At the one-shot HSE06 on r2SCAN+rVV10 orbitals and geometries level, a polar o-phase (Pca21) HfO₂ (001) film with 6 layers of metal ions and vacuum on both sides (polar axis c, 1×2 cell, with 2 × (OH⁻ added on the positive face and H⁺ added on the negative face), doped with 1 Mg for Hf and 1 O vacancy per 52 Å² cell, dopants in the outermost cation layer at the polarization's negative face) (remark: the same calculation in r2SCAN+rVV10 missed its lab check; the doped film is only metastable with the dopants in the middle) shows a segregation energy from the film's middle (negative if favorable) of -0.991 eV per Mg.